compound  symmetry  case  functional  remark  result
α-Al2O3  -  interstitial H atom next to Mg incorporated on the Al sublattice, charge +1, spin 1/2, about C1 symmetry, nucleus: O with 3 Al at 1.80 to 1.84 Å, 2.67 Å from the atom with the most spin  r2SCAN on HSE06 geometries  this charge is never the stable one; in a test radical the isotropic part was over 25% off the all-electron value  ¹⁷O A_iso -8.18 MHz; oxygen-17 anisotropic hyperfine constant b, defined by A∥ = a + 2b -7.82 MHz
m-HfO2  -  interstitial W atom, charge +3, spin 1/2, about C1 symmetry, nucleus: O with 3 Hf at 2.12 to 2.40 Å and 1 W at 2.13 Å, 2.13 Å from the atom with the most spin  PBEsol on HSE06 geometries  -  ¹⁷O A_iso -1.18 MHz; oxygen-17 anisotropic hyperfine constant b, defined by A∥ = a + 2b -4.16 MHz; ¹⁷O quadrupole coupling constant -3.83 MHz; spin density integrated over the atom's Voronoi cell 0.035 electrons
alpha-quartz O2Si  -  vacant O site next to As incorporated on the Si sublattice, charge 0, spin 1/2, about C1 symmetry, nucleus: O with 2 Si at 1.62 Å, 1.62 Å from the atom with the most spin, the lower in isotropic coupling's size of 2 such  PBEsol on HSE06 geometries  -  ¹⁷O A_iso -50.3 MHz; oxygen-17 anisotropic hyperfine constant b, defined by A∥ = a + 2b -8.87 MHz; ¹⁷O quadrupole coupling constant -4.94 MHz; spin density integrated over the atom's Voronoi cell 0.058 electrons
monoclinic ZrO2  P21/c  Ge on Zr's site, charge -1, spin 1/2, about C1 symmetry, nucleus: O with 3 Zr at 2.08 to 2.19 Å, 2.57 Å from the atom with the most spin  PBEsol on HSE06 geometries  this charge is never the stable one  ¹⁷O A_iso -26.6 MHz; oxygen-17 anisotropic hyperfine constant b, defined by A∥ = a + 2b -4.65 MHz; ¹⁷O quadrupole coupling constant -1.27 MHz; spin density integrated over the atom's Voronoi cell 0.042 electrons
cubic In2O3  -  interstitial O next to an interstitial H atom, charge 0, spin 1/2, about C1 symmetry, nucleus: O with 4 In at 2.16 to 2.22 Å, 2.52 Å from the atom with the most spin  r2SCAN on HSE06 geometries  this charge is never the stable one; in a test radical the isotropic part was over 25% off the all-electron value  ¹⁷O A_iso -26.7 MHz; oxygen-17 anisotropic hyperfine constant b, defined by A∥ = a + 2b -19.3 MHz
GaInO4Zn  P2/m, monoclinic  interstitial F atom next to Mg incorporated on the Zn sublattice, Ga and Zn ordered in rows, charge 0, spin 1/2, about C1 symmetry, nucleus: O with 1 Ga at 1.81 Å, 1 Zn at 2.08 Å and 1 Mg at 2.18 Å, with the most spin  r2SCAN on HSE06 geometries  a lower, rearranged state exists; in a test radical the isotropic part was over 25% off the all-electron value  ¹⁷O A_iso -79.7 MHz; oxygen-17 anisotropic hyperfine constant b, defined by A∥ = a + 2b -92.8 MHz
ordered Hf0.5Zr0.5O2  Pc, monoclinic  Cu incorporated on the Hf sublattice, polar orthorhombic phase, Hf and Zr in alternate (001) planes, charge +2, spin 3/2, about C1 symmetry, nucleus: O with 2 Hf at 2.09 to 2.14 Å, 1 O at 2.19 Å and 1 Zr at 2.19 Å, 5.66 Å from the atom with the most spin  HSE06 hybrid DFT  a lower, rearranged state exists  ¹⁷O A_iso -19.7 MHz; oxygen-17 anisotropic hyperfine constant b, defined by A∥ = a + 2b -19.4 MHz; ¹⁷O quadrupole coupling constant -4.90 MHz; ηQ 0.15; spin density integrated over the atom's Voronoi cell 0.351 electrons; net s-electron spin within the atom's projector augmented-wave sphere 0.010 electrons